DFT results

Q: What does r2SCAN+U give for Sr$_3$CoScO$_6$ (R-3c) (at 600 kelvin)?
A: The single-grain lattice thermal conductivity κ$_l$ (a axis, 100 nm grain) is 2.6 W m-1 K-1, the single-grain lattice thermal conductivity κ$_l$ (b axis, 100 nm grain) is 2.6 W m-1 K-1 and the κ$_L$ along c in a single 100 nm grain is 6.3 W m-1 K-1.

Q: What does r2SCAN+U+rVV10 give for Mo$_2$O$_5$ (Pmmn) (at 600 kelvin)?
A: The single-grain lattice thermal conductivity κ$_l$ (a axis, 100 nm grain) is 5.2 W m-1 K-1, the single-grain lattice thermal conductivity κ$_l$ (b axis, 100 nm grain) is 3.6 W m-1 K-1 and the κ$_L$ along c in a single 100 nm grain is 3.9 W m-1 K-1.

Q: What does r2SCAN+rVV10 give for Cd2GeSiAs4 (I-4) (at 300 K)?
A: The single-grain lattice thermal conductivity κ$_l$ (a axis, 100 nm grain) is 3.0 W m-1 K-1, the single-grain lattice thermal conductivity κ$_l$ (b axis, 100 nm grain) is 3.0 W m-1 K-1 and the κ$_L$ along c in a single 100 nm grain is 2.4 W m-1 K-1.

Q: What does r2SCAN+U give for BiMnO$_3$ (C2/c) (at 600 kelvin)?
A: The single-grain lattice thermal conductivity κ$_l$ (a axis, 100 nm grain) is 1.6 W m-1 K-1, the single-grain lattice thermal conductivity κ$_l$ (b axis, 100 nm grain) is 1.3 W m-1 K-1 and the κ$_L$ along c in a single 100 nm grain is 1.4 W m-1 K-1.

Q: What does r2SCAN give for PrV$_2$O$_6$(IO$_3$) (Pbcm) (at 300 kelvin)?
A: The single-grain lattice thermal conductivity κ$_l$ (a axis, 100 nm grain) is 1.3 W m-1 K-1, the single-grain lattice thermal conductivity κ$_l$ (b axis, 100 nm grain) is 1.1 W m-1 K-1 and the κ$_L$ along c in a single 100 nm grain is 2.9 W m-1 K-1.

Q: What does r2SCAN give for Ba$_2$B$_2$O$_5$ (P2$_1$/c) (at 300 kelvin)?
A: The single-grain lattice thermal conductivity κ$_l$ (a axis, 100 nm grain) is 1.4 W m-1 K-1, the single-grain lattice thermal conductivity κ$_l$ (b axis, 100 nm grain) is 1.2 W m-1 K-1 and the κ$_L$ along c in a single 100 nm grain is 1.0 W m-1 K-1.

Q: What does r2SCAN give for Sm$_3$MnGaS$_7$ (P6$_3$) (at 300 kelvin)?
A: The single-grain lattice thermal conductivity κ$_l$ (a axis, 100 nm grain) is 1.0 W m-1 K-1, the single-grain lattice thermal conductivity κ$_l$ (b axis, 100 nm grain) is 1.0 W m-1 K-1 and the κ$_L$ along c in a single 100 nm grain is 1.7 W m-1 K-1.

Task: estimate the r2SCAN+rVV10 result for ZnIn2Se4 (P-42m) (at 600 K).
Answer: single-grain lattice thermal conductivity κ$_l$ (a axis, 100 nm grain) 1.9 W m-1 K-1, single-grain lattice thermal conductivity κ$_l$ (b axis, 100 nm grain) 1.9 W m-1 K-1 and κ$_L$ along c in a single 100 nm grain 1.9 W m-1 K-1